Simulation summary

## Ag₃PTe₄ (No. 31)
r2SCAN + SOC results
valence spin splitting: 0.00 meV
valence spin splitting coefficient α: 0.56 eV Å
conduction spin splitting: 0.00 meV
conduction spin splitting coefficient α: 0.53 eV Å

## BaNi(CO3)2 (R-3)
r2SCAN+U results
electrons per atom (filled shells, Ba 5p): 6.0
band centre from the valence band top (filled shells, Ba 5p): -10.68 eV
electrons per atom (filled shells, Ni 3d): 8.2
band centre from the valence band top (filled shells, Ni 3d): -2.48 eV
electrons per atom (filled shells, C 2p): 1.4
band centre from the valence band top (filled shells, C 2p): -6.18 eV

## In₃Au₄Ba₂Ge (No. 115)
r2SCAN results
plasma frequency: 4.08 eV
rms Fermi velocity: 5.50 ×10⁵ m/s
resistivity times mean free path: 17.5 ×10⁻¹⁶ Ω m²
lowest plasma frequency: 2.41 eV
highest plasma frequency: 4.69 eV
resistivity times mean free path along best axis: 13.0 ×10⁻¹⁶ Ω m²

## NpCu2Ge2 (I4/mmm)
r2SCAN results
plasma frequency: 3.78 eV
rms Fermi velocity: 6.00 ×10⁵ m/s
resistivity times mean free path: 21.5 ×10⁻¹⁶ Ω m²
lowest plasma frequency: 3.45 eV
highest plasma frequency: 3.93 eV
resistivity times mean free path along best axis: 20.9 ×10⁻¹⁶ Ω m²

## Sn₃Pt₄MgSr₂ (No. 115)
r2SCAN results
plasma frequency: 4.43 eV
rms Fermi velocity: 5.75 ×10⁵ m/s
resistivity times mean free path: 15.2 ×10⁻¹⁶ Ω m²
lowest plasma frequency: 3.68 eV
highest plasma frequency: 4.76 eV
resistivity times mean free path along best axis: 12.9 ×10⁻¹⁶ Ω m²

## Co₂YGeP (No. 107)
r2SCAN results
electrons per atom (filled shells, Ge 4p): 3.0
band centre from the Fermi level (filled shells, Ge 4p): -3.82 eV
electrons per atom (filled shells, P 3p): 3.7
band centre from the Fermi level (filled shells, P 3p): -4.92 eV

## La2NiO3F2 (Cccm)
r2SCAN+U results
electrons per atom (filled shells, O 2p): 4.9
band centre from the valence band top (filled shells, O 2p): -1.97 eV
electrons per atom (filled shells, F 2p): 5.6
band centre from the valence band top (filled shells, F 2p): -4.78 eV

## Pu₂ScBr₆ (No. 12)
r2SCAN+rVV10 results
electron mass within layers: 7.1 m_e
electron density of states mass: 9.4 m_e
effective density of conduction states at 300 K: 7.2e+20 per cm³
distance to the next conduction band of its spin: 0.02 eV
distance to the conduction bottom of the other spin: 0.30 eV
hole mass: 6.3 m_e

## Ga₄Ru₄Sr₃ (No. 217)
r2SCAN results
electrons per atom (filled shells, Ru 4d): 7.5
band centre from the Fermi level (filled shells, Ru 4d): -1.93 eV
electrons per atom (filled shells, Ga 4s): 1.4
band centre from the Fermi level (filled shells, Ga 4s): -6.29 eV
electrons per atom (filled shells, Ga 4p): 2.3
band centre from the Fermi level (filled shells, Ga 4p): -2.10 eV

## AgCuRb₄As₂ (No. 12)
r2SCAN+rVV10 results
electron density of states mass: 0.60 m_e
effective density of conduction states at 300 K: 1.2e+19 per cm³
distance to the next conduction band: 0.03 eV
hole mass: 3.8 m_e
hole density of states mass: 3.8 m_e
effective density of valence states at 300 K: 1.8e+20 per cm³

## Ce4U2O11 (C2)
r2SCAN+U results
volume: 14.8 Å³/atom

## Hf₃O₃N₂ (No. 8)
r2SCAN results
elastic constant (C11): 331 GPa
elastic constant (C12): 155 GPa
elastic constant (C13): 108 GPa
elastic constant (C22): 342 GPa
elastic constant (C23): 129 GPa
elastic constant (C33): 337 GPa

## IrRu₂Ba₃O₉ (No. 166), 99Ru Mössbauer spectrum
r2SCAN results
isomer shift against Ru metal (Ru): -0.28 mm/s
quadrupole coupling (Ru): 0.10 mm/s
field gradient Vzz (Ru): 1.27 ×10²¹ V/m²
field gradient's asymmetry (Ru): 0.00

## Rh₂S₂BrCl (No. 8)
r2SCAN+rVV10 results
hole mass (at 14° from a): 1.0 m_e
hole mass (along b): 1.8 m_e
hole mass (at 14° from the normal to the ab plane): 3.8 m_e

## LaCu4Ga6 (P-6m2)
r2SCAN results
reflectance (450 nm): 67 %
reflectance (550 nm): 69 %
reflectance (633 nm): 71 %
reflectance (650 nm): 71 %

## K₆BrCl₅ (No. 12)
r2SCAN+rVV10 results
volume: 31.1 Å³/atom